DFT results

SCAN predicts that CuAsN2 (C2) (remark: doubtful: it includes the strain energy of another functional's geometry) has a ΔE relative to the I-42d configuration of 125.9 meV/atom.

PET-OMat-S (machine-learned potential) gives tetragonal intermetallic Ni<sub>2</sub>PdCuIn<sub>8</sub> (P422, tetragonal) a formation enthalpy of -0.15 eV/atom.